Simulation summary

Calculations on CaLuS$_2$ (P4/mmm) (fixed CaLaS$_2$ cell) with LDA yield a density of states within about 0.2 eV of the Fermi level of 0.321 states/eV per atom and a mean Fermi velocity of 7.221 10⁵ m/s. Calculations on VCrIr$_3$Mn$_3$ (P$\bar{6}$m2) (ε_[11$\bar{2}$0] = +1%, uniaxial) with r²SCAN yield a density of states within about 0.2 eV of the Fermi level of 1.289 states/eV per atom, an energy relative to the unstrained cell of 1.507 meV/atom and a uniaxial stress, positive in tension of 3.610 GPa. Calculations on MgLaAg2Hg2 (P-3m1) with r²SCAN+D3(BJ) yield a density of states within about 0.2 eV of the Fermi level of 0.610 states/eV per atom. Calculations on Hf$_3$VCN$_3$ (I4mm) with HSE06 (remark: not the ground state) yield a density of states within about 0.2 eV of the Fermi level of 0.109 states/eV per atom, a spin polarisation near the Fermi level of -57.95 % and a largest spin moment on one atom of 2.052 μB.